Calculated properties

With PBEsol on HSE06 geometries, we obtain for Cl on O's site in cubic Y2O3 in Ia-3 (charge 0, spin 1/2, about C1 symmetry, nucleus: Y with 6 O at 2.27 to 2.34 Å, 3.62 Å from the atom with the most spin) (remark: hardly checked against measurements for such a metal; the orbital term is left out, and may be large; the isotropic part lacks core polarization) an isotropic ⁸⁹Y hyperfine coupling a of -28.2 MHz and an axial ⁸⁹Y hyperfine coupling b (A∥ = a + 2b) of -1.32 MHz.